Calculations on Ti2B2O7 (space group C2/m) with r²SCAN yield a bulk modulus K of 243 GPa. With r²SCAN, we obtain for the (011̄1) surface plane of Rh₃Co₂ (space group P3̄m1, no. 164) a WF of 4.9 eV.